| Crystal | Symmetry | Theory | Remark | Result | experimental value |
|---|---|---|---|---|---|
| tetragonal sodium tetrathioantimonate | - | revPBE+D3 | - | highest Γ phonon frequency (with NAC) 393 cm-1 | - |
| sphalerite zinc telluride | - | HSEsol | - | highest Γ phonon frequency (with NAC) 210 cm-1; wavenumber of the LO mode at the zone centre 210 cm-1 | zone-centre LO phonon 200 cm⁻¹ |
| perovskite TiYO$_3$ | - | rev-vdW-DF2 | the same as without the splitting, since it is a metal in rev-vdW-DF2 | highest Γ phonon frequency (with NAC) 532 cm-1 | - |
| sodium nitrite | Imm2 | revPBE+D3 | - | highest Γ phonon frequency (with NAC) 1319 cm-1 | - |
| rock-salt muriate of potash | - | HSE06 | - | highest Γ phonon frequency (with NAC) 203 cm-1; wavenumber of the LO mode at the zone centre 203 cm-1 | zone-centre LO phonon 212 cm⁻¹ (derived from TO frequency and measured dielectric constants, Lyddane-Sachs-Teller relation) |
| oldhamite (calcium monosulfide) | - | r²SCAN | - | highest Γ phonon frequency (with NAC) 350 cm-1; wavenumber of the LO mode at the zone centre 350 cm-1 | zone-centre LO phonon 342 cm⁻¹ |
| alpha-elemental magnesium | - | PBEsol, harmonic, on the crystal relaxed again in that | the same as without the splitting, since it has no polar mode | highest Γ phonon frequency (with NAC) 252 cm-1 | - |
| NaCl-type rubidium iodide | - | PBE | - | highest Γ phonon frequency (with NAC) 94.2 cm-1; wavenumber of the LO mode at the zone centre 94.2 cm-1 | zone-centre LO phonon 103 cm⁻¹ (infrared reflectivity oscillator fit) |
| anti-ReO3 tricopper nitride | - | HSE06+D3 | - | highest Γ phonon frequency (with NAC) 722 cm-1; wavenumber of the LO mode at the zone centre 722 cm-1 | - |
| NaCl-type lanthanum monosulphide | - | revTPSS | the same as without the splitting, since it is a metal in revTPSS | highest Γ phonon frequency (with NAC) 266 cm-1 | - |
| copper(I) chromite | R-3m | HSE06+D3 | - | highest Γ phonon frequency (with NAC) 801 cm-1 | - |
| spinel ZnFe2O4 | Fd-3m | r²SCAN+U | with HSE06's ε∞ | highest Γ phonon frequency (with NAC) 662 cm-1 | - |